Q: What does HSE06 give for hexagonal MnCoP [No. 189] (keeping the MnRhP lattice)?
A: The density of states within about 0.2 eV of the Fermi energy is 0.226 states/eV per atom, the spin polarization around the Fermi energy is 97.82 % and the largest on-site spin moment is 4.186 μB.